DFT results

(101) NbAu₄ surface (space group I4/mmm), 8.6 Å thick layer
functional: HSEsol
electron work function: 4.9 eV